Computed values

| crystal | method | remark | bond dissociation energy at 0 K [eV] |
|---|---|---|---|
| TaF + NH<sub>2</sub> dissociation channel of the isolated TaF(NH<sub>2</sub>) molecule | r2SCAN-D4//ωB97X-D3(BJ) | not checked against measurements; a ground state's spin is unsure | 4.74 |
| the gas-phase dissociation RuCp(SiH3)(CO)2 → RuCp(SiH3)(CO) + CO | B2GP-PLYP-D3(BJ)//ωB97X-D3(BJ) | not checked against measurements | 2.03 |